Calculated properties

At the GGA-PBEsol level, the (001) surface of aurostibite (AuSb₂) (6.7 Å thick film) shows a surface energy σ of 0.55 J/m^2.